## AsAu2PSr2 (11-20) (space group P-6m2), film thickness 6.6 Å
HSE06 results
calculated band gap: 0.44 eV